Computed values

DFT-r2SCAN gives an O atom (bonded to 2 Ga and 2 Zn; 2.92 Å from the defect) at interstitial H (charge +1; as a hydroxyl; nearest metals Ga at 2.3 Å, Zn at 2.5 Å, Ga at 2.5 Å, Ga at 2.5 Å and Zn at 2.8 Å) in amorphous In-Ga-Zn-O (In:Ga:Zn = 1:4:1) (remark: not checked against measurements; a learned potential made the glass; without the cell's charged background, about 0.2 eV higher per unit of positive charge; with the core hole its sign may differ) an O 1s BE shift (initial state only) vs. mean O BE of the defect-free film of 0.66 eV and an initial-state O 1s core-level binding energy shift relative to the same atom in the defect-free structure of 0.11 eV.

DFT-HSE06 gives the point defect V_Al in wurtzite AlN (spin magnetic moments of 2 and 3 μB in charge states +1 and 0, respectively) (remark: may be a broken-symmetry spin state; such barriers missed their lab check, and real ones can be far lower) a classical hole capture barrier at charge 0 from the configuration coordinate diagram of 0.17 eV and an activation barrier for capture of a hole at charge 0, Marcus model of 0.17 eV.

DFT-PBEsol predicts that orthorhombic Pca2_1 ZrO2:Y (6.25% of cation sites) with compensating vacancies on 1.56% and additional uncompensated vacancies on 1.56% of the O sites (no applied stress, random alloy modelled by one Zr30Y2O62 SQS, single-domain, axis convention: 1 the longest axis, 3 parallel to P on the fluorite-referenced branch) (remark: not checked against measurements) has a piezoelectric coefficient d33 of -3.2 pm/V, a piezoelectric coefficient d31 of 0.3 pm/V, a piezoelectric coefficient d32 of -3.1 pm/V, a piezoelectric coefficient d15 of -1.3 pm/V, a piezoelectric coefficient d24 of 11.1 pm/V and a d33,f of a substrate-clamped film along the c axis of -4.23 pm/V.

ωB97M-V//ωB97X-D3(BJ) gives gas-phase formation of the bare Sn⁺ ion via e⁻ + Sn(OAc) → Sn⁺ + OAc + 2e⁻ (remark: not checked against measurements) a thermodynamic energy threshold E_thr at 0 K of 11.14 eV.

PBEsol + Landauer transport predicts that the Mn-on-Mo substitutional defect at a C11b MoSi2 (112)/[1-10] symmetric tilt boundary (areal solute density 1.22 atoms/nm²) (remark: the same calculation in r2SCAN missed its lab check on pure metals' clean boundaries; the functionals differ widely on the added resistance; what a magnetic solute adds depends strongly on the functional; the functionals differ on the solute's moment; may not be converged; sensitive to the cell, as the crystal has few channels; its magnetic state is unsure) has a ΔRA relative to the clean boundary of 1.1 fΩ m², an areal resistance of 14.8 fΩ m², a R̄ of 68.1 % and a Landauer–Büttiker conductance per unit area of 0.04602 ×10¹⁵ S/m².

ωB97M-V//ωB97X-D3(BJ) predicts that gaseous InH(NHtBu) (name: (tert-butylamido)hydridoindium) (remark: not checked against measurements) has an adiabatic electron affinity of 1.62 eV.

DFT-r2SCAN predicts that Si impurity at the Σ5 (210)[001] symmetric tilt grain boundary in face-centered cubic Cu (1 solute atom per 0.86 nm²) (remark: only its sign was checked against measurements) has a Rice-Wang ΔW_sep per solute, no solute migration to a better surface site after cleavage (< 0 embrittling) of -0.02 eV and a change in work of separation per unit area (solute left in its as-cleaved position) of 0.00 J m-2.

DFT-r2SCAN gives ytterbium-doped wurtzite GaN (33.3% of cation sites) (σ = 0, single SQS configuration, Ga32Yb16N48) (remark: not checked against measurements) a c-axis longitudinal speed of sound under open-circuit conditions of 5.71 km s⁻¹.

ωB97M-V//r2SCAN+rVV10 with a CCSD(T) cluster correction gives the etch step (*O)(*Si)(*SiH)SiF + HF(g) → (*O)(*SiH)SiF2 + *SiH (HF breaking the Si-Si back bond; O inserted in one of its back bonds) on Si(100)-(2×1):H with one H on each dimer atom (surface unit cell of 1.18 nm²) (remark: r2SCAN+rVV10 missed its lab check on barriers) an Ea from the adsorbed state of 1.93 eV, a transition-state energy relative to the separated reactants of 1.55 eV and an Ea,rev of 3.09 eV.

PBE0-D3(BJ)//ωB97X-D3(BJ) gives gaseous OsO2 (name: osmium dioxide) (remark: the singlet is spin-contaminated, so the true gap is probably about twice this) an E(singlet) − E(triplet) of 0.26 eV.

ωB97M-V/SMD//B3LYP-D4 gives the first intermediate species in the splitting of the Y–O linkage of Y(OH)F(H2O)–OY(OH)2(H2O) (a molecular cluster model of Y2O3) by HF attack in water (3 further explicit waters, etchant at 1 mol/L, a path on which the metal first binds the new group; at this point: with the bond whole and a new group other than water on the metal) a Wiberg bond index of the Y–O bond to the leaving group of 0.48, an intrinsic atomic orbital partial charge on the central yttrium atom of 1.50 e and an intrinsic atomic orbital (IAO) charge of the departing oxygen of -0.84 e.

HSE06 on r2SCAN+rVV10 geometries gives a Pbcn-phase HfO2 supercell with substitutional doping of 3.12 La per 100 cations and 1.56 F per 100 anions (σ = 0, single SQS configuration, Hf31LaO63F) (remark: not checked against measurements) a highest occupied state relative to that of the ferroelectric Pca2_1 phase (anion alignment) of -0.32 eV and a CBO with respect to the polar Pca21 phase, aligned at the anions of 0.11 eV.

PBE0-D3(BJ)//ωB97X-D3(BJ) predicts that the dissociative attachment process e + InFBr → Br + InF⁻ in the gas phase (remark: not checked against measurements) has a thermodynamic energy threshold E_thr at 0 K of 1.08 eV.

RPBE//rev-vdW-DF2 predicts that the conversion of one adsorbed N2H4 to 2 adsorbed NH2 species on the ruthenium (0001) surface precovered by NH at an areal density of 9.8 per nm² (1.02 nm² surface supercell) (remark: the layer rearranges into a higher form than its reference, and a lower one may exist; the barrier may be too high, as the path starts above the reactants' lowest state; the reactant is unbound in this method, so this means little) has an activation energy from the adsorbed reactant of 0.75 eV.

DFT-r2SCAN gives a Zn atom (bonded to 4 O; to 5 O without the defect; 2.12 Å from the defect) at an O vacancy (charge +2; the missing O was bonded to 2 In, 1 Ga and 1 Zn; nearest metals In at 2.0 Å, Zn at 2.1 Å, Ga at 2.3 Å, In at 2.8 Å and In at 2.8 Å) in amorphous InGaZnO4 quenched at 3 K/ps (remark: not checked against measurements; a learned potential made the glass; includes a lasting rearrangement of the glass; without the cell's charged background, about 0.2 eV higher per unit of positive charge; with the core hole its sign may differ) a Zn 1s BE shift (initial state only) vs. mean Zn BE of the defect-free film of -0.20 eV and an initial-state Zn 1s core-level binding energy shift relative to the same atom in the defect-free structure of -0.06 eV.

ωB97M-V/C-PCM//B3LYP-D4 predicts that the aqueous cleavage of the Si-C bond of SiF3-CH3 (a cluster model of a low-k organosilicate) by HF2⁻ (no further explicit waters, etchant at 1 mol/L, associative path) (remark: this method missed its lab check; the change with temperature is unreliable; with so few waters the separated reactants lie too high, so the etchant seems too reactive) has a log10 of the per-bond transition state theory rate in s⁻¹ at 80 °C in 1 M etchant of -4.7.

r2SCAN+rVV10 gives oxygen-deficient Al-doped rutile TiO2 (2 Ti-site Al and 1 O vacancy in 8 f.u.) ((001) film, biaxial strain ε = 0%, minimum-energy configuration among those sampled, Cm space group) (remark: not checked against measurements) a normalized projection of the VBM onto O atoms of 0.98, a fraction of Ti character at the bottom of the conduction band of 0.89 and a fraction of O character at the bottom of the conduction band of 0.09.

LAK + defect scattering theory gives the point defect W_Ni in NiSi2 (Fm-3m, cubic) (remark: not checked against measurements; the real crystal may never be dilute in its defects) a residual resistivity increase per at.% of defects, dilute limit of 26.7 μΩ cm per at.%.

DFT-PBEsol gives polar orthorhombic (Pca21) ZrO2 with Te on 3.12% of the cation sites (stress-free, one quasi-random Zr31TeO64 cell, uniform polarization reversal with oxygen crossing the cation planes, through Pbcm) (remark: not checked against measurements) a ferroelectric switching barrier of 140.3 meV per formula unit, a total energy change on polarization reversal with the dopant configuration frozen of 0.0 meV per formula unit and a ferroelectric polarization Ps along c, half of the total reversal 2P_s of 67.8 μC/cm2.

PBEsol + harmonic transition-state theory on rescaled r2SCAN geometries and vibrations gives hydrogen hopping between interstitial positions in Ni2Al3 (P-3m1, trigonal) (without tunneling correction, fastest direction, weak anisotropy) (remark: not checked against measurements) a log10 of the diffusion coefficient in m²/s at 100 °C of -14.4, a log10 of the diffusion coefficient in m²/s at 400 °C of -10.6, a log10 of the diffusion coefficient in m²/s at 800 °C of -8.9, an activation energy for diffusion from the Arrhenius slope at 400 °C of 0.64 eV and a base-10 logarithm of the Arrhenius prefactor for diffusion in m²/s at 400 °C of -5.9.

rev-vdW-DF2 gives SiH2I2 on the silicon-terminated (021) surface of C49-phase TiSi2 (lattice parameters a < c < b) a ΔZPE of adsorption of 0.01 eV, an adsorbate net charge from Bader charge analysis of -0.01 e, a work function change upon adsorption at one adsorbate per 1.36 nm² of -0.13 eV and a highest adsorbate normal-mode frequency (harmonic approximation) of 2187 1/cm.

HSE06 on r2SCAN+rVV10 geometries gives P21/c-phase Hf0.5Zr0.5O2 with 12.5% of the cation sites taken by La and 6.25% of the anion sites taken by F (σ = 0, single SQS configuration, Hf14Zr14La4O60F4) (remark: not checked against measurements) a calculated band gap (counting any defect levels) of 5.60 eV.

scalar-relativistic LDA gives an isolated neutral F–Au atom pair (lowest electronic state found, classical scattering, repulsive part of the potential, vs. center-of-mass energy) (remark: not checked against measurements) a transport cross-section σtr at E = 100 eV of 3.16 Å², a transport cross-section σtr at E = 300 eV of 1.96 Å², a transport cross-section σtr at E = 1000 eV of 1.03 Å² and a transport cross-section σtr at E = 3000 eV of 0.510 Å².

r2SCAN+rVV10 predicts that Sr-Zr co-doped wurtzite AlN with 8.33% Sr and 8.33% Zr on the cation sites (σ = 0, single SQS configuration, Al40Sr4Zr4N48) has an ECN(N) of 3.6 and a mean bond length around N of 1.920 Å.